Relaxed structures from a DFT study of tricarbonyl(2,3-dimethylbutadiene)ruthenium adsorbed on W(110), with half a layer of O in threefold hollows (2×1)

They can include metastable forms and reference structures, such as a clean host or a free molecule. Learned potentials proposed many of the starting structures, and made any amorphous part.

A slab (C9H10O11RuW64), relaxed in r2SCAN+rVV10 with the first 32 atoms held:
95
Lattice="10.9511 0 0 -3.6504 10.3248 0 0 0 29" pbc="T T F"
W 0.913 1.291 5
W 3.65 1.291 5
W 6.388 1.291 5
W 9.126 1.291 5
W 0 3.872 5
W 2.738 3.872 5
W 5.476 3.872 5
W 8.213 3.872 5
W -0.913 6.453 5
W 1.825 6.453 5
W 4.563 6.453 5
W 7.301 6.453 5
W -1.825 9.034 5
W 0.913 9.034 5
W 3.65 9.034 5
W 6.388 9.034 5
W 0 0 7.235
W 2.738 0 7.235
W 5.476 0 7.235
W 8.213 0 7.235
W -0.913 2.581 7.235
W 1.825 2.581 7.235
W 4.563 2.581 7.235
W 7.301 2.581 7.235
W -1.825 5.162 7.235
W 0.913 5.162 7.235
W 3.65 5.162 7.235
W 6.388 5.162 7.235
W -2.738 7.744 7.235
W 0 7.744 7.235
W 2.738 7.744 7.235
W 5.476 7.744 7.235
W 9.115 1.314 9.444
W 8.2 3.886 9.449
W 7.279 6.452 9.432
W 6.362 9.034 9.431
W 0.912 1.287 9.495
W 3.649 1.284 9.49
W 6.376 1.313 9.517
W 0.005 3.874 9.5
W 2.73 3.869 9.469
W 5.48 3.892 9.481
W -0.929 6.45 9.479
W 1.803 6.468 9.48
W 4.539 6.469 9.502
W -1.843 9.021 9.46
W 0.903 9.039 9.508
W 3.632 9.062 9.504
W 10.845 0.085 11.616
W 9.05 5.261 11.636
W 8.107 7.815 11.609
W 7.324 2.555 11.692
W 4.496 2.651 11.683
W 9.972 2.675 11.655
W 0.937 5.12 11.721
W 6.413 5.123 11.697
W 3.594 5.242 11.656
W 5.501 7.715 11.692
W -0.952 10.266 11.749
W 4.575 10.299 11.677
W 5.351 0.055 11.843
W 1.871 2.576 11.764
W 0.008 7.722 11.788
W 2.667 7.774 11.753
O 1.215 0.88 12.847
O 6.963 0.957 12.892
O 0.424 3.481 12.882
O 5.987 3.509 12.882
O -0.465 5.988 12.886
O 5.004 6.05 12.856
O -1.53 8.579 12.887
O 4.23 8.709 12.87
C 3.878 1.045 13.219
O 3.388 2.297 13.451
C 1.334 8.295 13.473
O 2.237 7.494 13.865
Ru 0.626 9.898 14.505
H -2.86 9.281 14.761
H -1.864 7.409 14.951
C 5.897 0.162 15.194
H 0.702 0.624 15.345
H -0.388 6.594 15.462
C -2.626 9.94 15.595
O 6.857 0.51 15.714
C -1.124 7.346 15.744
H 2.704 1.711 15.931
C -0.461 8.656 16.038
C -1.177 9.914 15.968
C 3.184 0.774 16.186
H 1.484 7.796 16.322
C 0.895 8.699 16.422
H -3.206 9.596 16.458
H -1.629 6.999 16.652
H 3.994 0.844 16.898
H 1.242 9.397 17.173
